Compound  Symmetry  Case  Theory  Remark  Result
Ni5Pt3  P2/m  (111) surface  r2SCAN meta-GGA  -  E_surf 1.81 J/m^2
Pd8BrF15  R3  (2-1-16) surface  r2SCAN meta-GGA  perhaps lowered by a distortion  E_surf 0.61 J/m^2
ordered BaGe1.5Si0.5  Pnma  -  r2SCAN+rVV10  -  magnetic moment per atom 0.00 Bohr magnetons per atom
CsIr4Al3Ge  P4/nmm  -  r2SCAN+rVV10  -  calculated density 10.95 g cm⁻³; cohesive energy Ec 5.91 eV atom⁻¹; electronic density of states at the Fermi level N(EF) 0.277 per eV per atom
RbK2Li9Nb12O24  P-31m  -  r2SCAN meta-GGA  -  average volume per atom 10.3 Å3/atom
Pt4ZnGa4Si3  P-42m  -  r2SCAN meta-GGA  -  average volume per atom 16.7 Å3/atom
cubic Hf3N4  -  -  DFT (PBEsol)  -  formation enthalpy -1.71 eV atom⁻¹
Mo3B2S9  P-62m  -  r2SCAN+rVV10  -  calculated density 3.91 g cm⁻³; energy above the convex hull of competing phases 31 meV per atom; cohesive energy Ec 4.94 eV atom⁻¹